{"compound": "organosilicate glass (SiCOH) with two methyl groups to three Si (modelled as Si27C18O45H54)", "system": "reaction Si-CH3 + H2S → Si-SH + CH4 of one molecule with one Si-CH3 bond, at one 1.84 Å bond picked for a low product, with the attacked Si bonded to 3 O and 1 C, and the leaving C to 3 H and 1 Si at angles of 110°, 111° and 111° to the bond", "method": "rev-vdW-DF2 on r2SCAN+rVV10 geometries", "remark": "the same calculation in r2SCAN+rVV10 missed its lab check on reaction energies; the glass is a bond-switching model", "E_products − E_reactants (free molecule and empty glass as reactants, byproduct removed to the gas phase) [eV]": -0.66}
{"compound": "surface reaction AlF(ads) → Al(ads) + F(ads) on Mo(110)", "method": "RPBE//rev-vdW-DF2", "remark": "this method puts whole depositions too far uphill", "energy change of the surface reaction, each species adsorbed on its own [eV]": 0.95}